DFT results

| crystal | system | theory | remark | lattice thermal conductivity at 200 K [W/(m K)] | lattice thermal conductivity at 400 K [W/(m K)] | lattice thermal conductivity at 600 K [W/(m K)] |
|---|---|---|---|---|---|---|
| 4H-SiC | Rh_C, 4H phase, carbon k position, q = +1, 1×10²⁶ defects/m³, orientation-averaged, no scattering by free electrons or holes | PBEsol (partly with r²SCAN force constants) + T-matrix and Boltzmann transport | the same calculation in r2SCAN missed its lab check on dopants that give free carriers; the defect's scattering is probably a little low; from a small supercell, whose images affect the defect strongly | 176 | 99.1 | 73.0 |